First-principles data

Crystal	Symmetry	System	Method	Remark	Volume [Å³ per atom]
La2Rh4ZnGe3	P-4m2	-	HSE06 hybrid DFT	-	18.4
NbCo3Al2	P4/mmm	-	SevenNet-0 (machine-learned potential)	-	12.7
Zr2S	P-3m1	-	DFT (PBEsol)	doubtful: two programs disagree under PBEsol	19.7
K2PbBi2	Ibam	-	HSE06 hybrid DFT	-	44.5
K2NbBiO6	Fm-3m	-	vdW-DF3-opt1	-	13.6
Ca2SbN3	C2/c	-	PET-OMat-S+D3(BJ) (machine-learned potential)	-	15.9
Mg8Cu2AlZn	P422	+0.5% uniaxial strain along [001]	HSE06 hybrid DFT	-	19.4
MgTiRhGa	F-43m	-	PET-OMAD-S (machine-learned potential)	-	14.8
Ti2AgCu	P4mm	-	r²SCAN+SOC	-	15.5
Na2TiCrSe4	P2/m	-	HSE06 hybrid DFT	-	21.4
Si3Ge7	R3m	+1% biaxial strain in the (0001) plane	Tersoff (force field)	-	22.1
SrCa3S4	P4/mmm	-	PET-OMAD-S (machine-learned potential)	-	23.5
CaLa2Te3	P-3m1	-	DFT (PBEsol)	-	32.1
InAlSb2	P-4m2	+1.6% biaxial strain in the (001) plane	r2SCAN meta-GGA	-	32.7
PtAu	P6_3/mmc	-	DFT (PBEsol)	-	16.0
MgY2ScO	P4/mmm	-	DFT (PBEsol)	-	20.4
HgZn5S3Se3	P3m1	-	DFT (PBEsol)	-	21.7
Hf3SiC	Pm-3m	-	SevenNet-l3i5 (machine-learned potential)	-	16.9
NaZnSeH	R-3m	-	r²SCAN+SOC	-	18.3
TaNbAs4	Cm	-1.5% uniaxial strain along [001]	MACE-MPA-0 (machine-learned potential)	-	18.0
Ti3Pd	Pm-3n	-	r2SCAN meta-GGA	-	16.0
HfSeTe	P3m1	+3% biaxial strain in the (0001) plane	optB88-vdW	-	29.8
LiIrS2	P-3m1	-	r²SCAN+D3(BJ)-ATM	-	15.6
SrCa2Se3	P-3m1	-	r2SCAN meta-GGA	-	27.7